compound	symmetry	system	theory	remark	result
InAlBAs3	P3m1	neutral As-on-Al antisite, 24-atom cell	PBE+D3	-	N(E) within ~0.4 eV of E_F 0.162 states/eV per atom
NaNbO3	-	(10-11) film, about 9 Å thick, with S for the outermost O	r2SCAN+D3(BJ)-ATM	-	E_vac − E_VBM 6.7 eV
(101)-oriented ThCr2Si2-type As₂BaNi₂ surface	-	11.6 Å film	PBEsol	-	surface formation energy 0.8 J/m²
FeCoPtNi	Pmmm	Al substituting for Ni, 25% Al	LDA	-	N(E) within ~0.4 eV of E_F 0.992 states/eV per atom; near-E_F spin polarization -40.26 %; total magnetic moment per cell 19.91 μB; maximum site-projected spin moment 2.723 μB
(001)-oriented rock-salt PbSe surface	-	12.4 Å film	PET-OMAD-S (machine-learned potential)	-	surface formation energy 0.2 J/m²
Se₃Zr	P2₁/m, #11	two-dimensional crystal, 1 layer	LDA	-	E_vac − E_CBM 5.0 eV
C₂PTa	-	two-dimensional crystal	PBE	doubtful	WF 5.7 eV
YScN2	P4/nmm	-	PET-MAD-S 1.6+D3(BJ) (machine-learned potential)	-	volume 13 Å^3/atom